First-principles data

Compound  Symmetry  Method  Formation energy per atom [eV atom⁻¹]
KScBi2O6  R3, No. 146  r2SCAN meta-GGA  -1.90